formula & symmetry & method & E$_{f}$ [eV per atom] \\
\hline
Sr2AuIn3 & Cm & HSE06 & -0.59 \\